DFT results

formula & space group & method & formation energy [eV per atom] \\
\hline
Ba$_4$V$_2$Se$_5$S$_3$ & P1 & r2SCAN & -1.81 \\